Simulation summary

La-substituted wurtzite Al0.67Sc0.33N (16.7% cation-site substitution), (0001) film at -3% biaxial strain, one quasi-random Al24Sc16La8N48 cell, lowest unconstrained path found for polarization reversal in 48 formula units by PBEsol (remark: not checked against measurements) -> switching barrier 37.6 meV per formula unit
GaN in the NaCl (B1) structure containing 50% scandium on the metal sites, stress-free, one quasi-random Ga24Sc24N48 cell by LDA (remark: the same calculation in r2SCAN+rVV10 missed its lab check) -> energy relative to the wurtzite phase 103.8 meV per formula unit
clean (001) surface of C54-TiSi2, HfCl4 adsorbed on a full inhibitor layer of 3-hexyne (bound by hexyne → C6H9* + H*; 2.6 per nm²), 1.57 nm² cell by r²SCAN+rVV10 (remark: the slab has a lower form) -> shortest distance from the molecule's Hf to an inhibitor's H 3.09 Å, height of the precursor's Hf above the undisturbed layer's top heavy atom 2.4 Å, net Bader charge of the adsorbed molecule -0.01 e
HfZrO4 (hafnium zirconium oxide) (P2_1), W_Zr center, an ordered alloy by r²SCAN with HSE06 band edges (remark: spin-orbit coupling matters here, and is left out; less sure for a partly filled d or f shell; the host's gap may be too narrow) -> transition level above valence band (-2/-3) 4.86 eV, transition level below conduction band (-2/-3) 0.85 eV